Calculated properties

hexagonal boron nitride, pair made of a C-for-N substitution and a C-for-N substitution, at the measured lattice, charge -1, spin 1/2, about C2v symmetry, nucleus: B with 2 N at 1.45 to 1.46 Å and 1 C at 1.50 Å, 1.5 Å from the atom with the most spin, mean of 2 alike by HSE06 hybrid DFT -> quadrupole coupling eQVzz/h of ¹¹B 4.14 MHz, field-gradient asymmetry η 0.42, net spin on the atom (in its Voronoi cell) 0.055 electrons, net p spin on the atom (in its PAW sphere) 0.024 electrons
wurtzite gallium nitride [P63mc], pair made of a P-for-N substitution and a B-for-Ga substitution, charge +1, spin 1/2, about Cs symmetry, nucleus: B with 3 N at 1.57 to 1.58 Å and 1 P at 2.15 Å, part of the defect, 2.15 Å from the atom with the most spin by HSE06 hybrid DFT (remark: this charge is never the stable one) -> quadrupole coupling eQVzz/h of ¹¹B 2.17 MHz, field-gradient asymmetry η 0.02, net spin on the atom (in its Voronoi cell) 0.058 electrons, net s spin on the atom (in its PAW sphere) -0.003 electrons, net p spin on the atom (in its PAW sphere) 0.017 electrons